DFT results

(0001)-oriented hexagonal NbP surface in P$\bar{6}$m2, hexagonal, terminated by P over Nb; r2SCAN meta-GGA; work function Φ: 5.2 eV
RhO2 in P42/mnm, (101) surface, ending in O over Rh; r2SCAN meta-GGA; work function Φ: 5.8 eV
(110)-oriented rock salt GaTe surface, terminated by GaTe over GaTe; r2SCAN meta-GGA; work function Φ: 4.7 eV
Zr2CO in R-3m, (0001) surface, ending in O over Zr; r2SCAN meta-GGA; work function Φ: 5.0 eV
HfNb2C2 in Immm, (103) surface, ending in Nb over HfC2; r2SCAN meta-GGA; work function Φ: 3.9 eV
(100)-oriented cubic CoNi$_3$Si$_8$ surface in Pm$\bar{3}$m, cubic, terminated by a half layer of Ni over 4 Si; r2SCAN meta-GGA; work function Φ: 4.6 eV
(101)-oriented tetragonal MnPt surface in P4/mmm, tetragonal, terminated by MnPt over MnPt; r2SCAN meta-GGA; work function Φ: 4.9 eV
(110)-oriented alpha′-Ag$_3$In surface in Pm$\bar{3}$m, cubic, terminated by 2 Ag over AgIn; r2SCAN meta-GGA; work function Φ: 4.1 eV
(001)-oriented monoclinic Y$_2$B$_5$ surface in P2$_1$/c, monoclinic, terminated by 2 Y over B; r2SCAN meta-GGA; work function Φ: 2.6 eV
MgZr3C2 in P63/mmc, (10-10) surface, ending in 0.5 Mg (out of MgZr) over Zr (out of ZrC), C (out of ZrC), Mg0.5Zr (out of MgZr) and ZrC; r2SCAN meta-GGA; work function Φ: 3.3 eV
(110)-oriented B2 AuZn surface, terminated by AuZn over AuZn; r2SCAN meta-GGA; work function Φ: 4.8 eV
(001)-oriented tetragonal BaIrSn$_3$ surface in I4mm, tetragonal, terminated by a half layer of Ba over Sn; r2SCAN meta-GGA; work function Φ: 2.7 eV